[DFT (r2SCAN)] L12 hafnium trialuminide [Pm-3m, cubic], interstitial Mg atom: volume occupied by a single inserted Mg atom = 23.4 Å^3, change in total magnetization of the cell upon insertion of one Mg atom = 0.00 μB